{"compound": "BaNi2P2(101) surface", "space_group": "I4/mmm", "system": "3.8 Å thick", "method": "PBE", "surface energy [J/m²]": 0.70}